First-principles data

1. O vacancy decorated with 2 H atoms near the amorphous Al₂O₃/amorphous SiO₂ interface, 2.1 Å into the a-Al₂O₃ from interface 1: DFT (r2SCAN) (remark: one site in one model; the same calculation in HSE06 missed its lab check) ε(+2/0) − E_VBM, a-Al₂O₃ 2.27 eV